{"compound": "orthorhombic Ga5P3Se3", "space_group": "Pmm2, No. 25", "system": "interstitial hydrogen (H_i)", "method": "r2SCAN with HSE06 band edges", "transition level above valence band (+1/-1) [eV]": 1.25, "transition level below conduction band (+1/-1) [eV]": 0.34}
{"compound": "tetragonal Nd2Ti2O5S2", "space_group": "I4/mmm, No. 139", "system": "magnesium on the neodymium site (Mg_Nd)", "method": "DD-RSH-CAM", "remark": "further charges may be stable; 4f levels left out", "transition level above valence band (0/-1) [eV]": 0.30, "transition level below conduction band (0/-1) [eV]": 2.46}
{"compound": "monoclinic YRuO4 (10-1)", "space_group": "P21/c, No. 14", "system": "outermost layer 2 O, subsurface O, from the bulk band edges", "method": "DFT-HSE06", "electron affinity [eV]": 5.90}
{"compound": "monoclinic ordered CuIn0.5Ga0.5TeSe", "space_group": "C2, No. 5", "system": "selenium vacancy (V_Se), at the chemical potential limit most favorable to the defect", "method": "r2SCAN+rVV10 with HSE06 band edges", "formation energy with Fermi level in mid gap [eV]": 1.48}